First-principles data

| compound | case | functional | Mo-Br distance (breaking bond) [Å] | Mo-Br Mayer bond order (breaking bond) | H-N distance (breaking bond) [Å] | H-N Mayer bond order (breaking bond) | Mo-N distance (forming bond) [Å] | Mo-N Mayer bond order (forming bond) |
|---|---|---|---|---|---|---|---|---|
| TS of the protolysis MoBr₄(g) + HN(CH₃)₂(g) → Mo(N(CH₃)₂)Br₃(g) + HBr(g) | triplet PES | ωB97X-D3(BJ) | 3.87 | 0.11 | 1.32 | 0.33 | 1.98 | 0.87 |